DFT results

tetragonal MoCrNi$_{14}$ (P4/mmm) by r2SCAN => formation energy 0.03 eV per atom
orthorhombic AuSeBr (Pnma) by r²SCAN+rVV10 => formation energy -0.19 eV per atom